Task: estimate the PBEsol result for the V-Cu compound VCu2 [Immm].
Answer: bulk modulus K 187 GPa

Q: What does PBEsol give for Sc2CrS4 (scandium chromium sulfide) [C2/m]?
A: The bulk modulus K is 55 GPa.

Task: estimate the PBEsol+U result for BeZnCd2SeTe3 [Amm2].
Answer: bulk modulus K 50 GPa

Q: What does PET-MAD-S 1.6 (machine-learned potential) give for Na3TaS4 (sodium tantalum sulfide) [P-43m]?
A: The bulk modulus K is 10 GPa.

Q: What does PET-OMAD-S (machine-learned potential) give for Heusler Rh2CuSn?
A: The bulk modulus K is 187 GPa.

Q: What does PBEsol give for BiSbIn2O6 [R3]?
A: The bulk modulus K is 67 GPa.

Q: What does PET-OMAD-S (machine-learned potential) give for Cd3Hg3Se2Te2S2 [Cm]?
A: The bulk modulus K is 48 GPa.

Task: estimate the PBEsol result for Ga3AlP2Sb2 [R3m].
Answer: bulk modulus K 63 GPa

Q: What does optB88-vdW give for the Hf-Zn compound HfZn3 [Pm-3m]?
A: The bulk modulus K is 103 GPa.

Task: estimate the PBEsol result for Zn2Ga3ScO8 (zinc gallium scandium oxide) [R-3m].
Answer: bulk modulus K 177 GPa

Q: What does PBEsol give for SrNiCuAl [R3m]?
A: The bulk modulus K is 64 GPa.

Task: estimate the PET-MAD-S 1.6 (machine-learned potential) result for the Au-Ag-In-Sn compound AuAgIn3Sn [Pmm2].
Answer: bulk modulus K 57 GPa

Task: estimate the HSE12s result for BaTa2Se6 (barium tantalum selenide) [P-31m].
Answer: bulk modulus K 35 GPa

Q: What does PBEsol give for the V-Mo-Ni compound VMoNi10 [P-1]?
A: The bulk modulus K is 243 GPa.

Task: estimate the rVV10 result for W3MoO8 (tungsten molybdenum oxide) [Pmm2].
Answer: bulk modulus K 109 GPa

Task: estimate the r2SCAN result for ScNiAs (scandium nickel arsenide) [F-43m].
Answer: bulk modulus K 126 GPa

Q: What does HISS+SOC give for Ba2Sb (barium antimonide) [Fm-3m]?
A: The bulk modulus K is 26 GPa.

Q: What does SevenNet-0 (machine-learned potential) give for the W-Ni-Pd compound WNi3Pd [Cm] (remark: doubtful: it relaxed to a cell whose proportions differ from the given one's by over 8%)?
A: The bulk modulus K is 241 GPa.

Task: estimate the PBEsol result for LaBN2 [R-3m].
Answer: bulk modulus K 107 GPa

Task: estimate the Stillinger-Weber (force field) result for Hg5S4Te [P3m1].
Answer: bulk modulus K 62 GPa

Q: What does PET-OMat-S (machine-learned potential) give for Hg2Be3S5 [R3m]?
A: The bulk modulus K is 67 GPa.

Q: What does PBEsol give for the Ti-Co compound TiCo5 [Cmmm]?
A: The bulk modulus K is 222 GPa.

Task: estimate the PET-OMat-S (machine-learned potential) result for the Ba-Y-Zn-Ag compound Ba2Y2Zn3Ag5 [P1].
Answer: bulk modulus K 42 GPa

Task: estimate the r2SCAN result for the Mn-In-Ga compound Mn2InGa2 [Cmmm] (remark: not the ground state; doubtful).
Answer: bulk modulus K 67 GPa

Q: What does MACE-MPA-0 (machine-learned potential) give for the Ba-Ni-Ga compound BaNi3Ga2 [P6/mmm]?
A: The bulk modulus K is 73 GPa.

Task: estimate the PBEsol result for BaMgPH [P3m1].
Answer: bulk modulus K 43 GPa

Q: What does MACE-MPA-0 (machine-learned potential) give for Cd3PbS4 (cadmium lead sulfide) [Pm-3m]?
A: The bulk modulus K is 62 GPa.

Task: estimate the PET-MAD-S 1.6 (machine-learned potential) result for LaGeAl3 [I4mm].
Answer: bulk modulus K 80 GPa

Q: What does PBEsol give for Al4P2AsSb [P-42m]?
A: The bulk modulus K is 73 GPa.

Q: What does PBEsol give for the Ca-La-Ir-Cu compound CaLaIrCu [P3m1]?
A: The bulk modulus K is 72 GPa.

Q: What does PBEsol give for ScY2AlN4 (scandium yttrium aluminum nitride) [I-4]?
A: The bulk modulus K is 140 GPa.

Task: estimate the PBEsol result for Pb5S4Te [R-3m].
Answer: bulk modulus K 56 GPa